Simulation summary

## BaMgHfTiO$_{6}$ [F-43m]
r²SCAN results
atomic volume: 13 A^3/atom

## Mg$_{5}$ZnO$_{6}$ [C2/m], -3% isotropic strain within the (001) plane
PBEsol+D3 results
atomic volume: 9 A^3/atom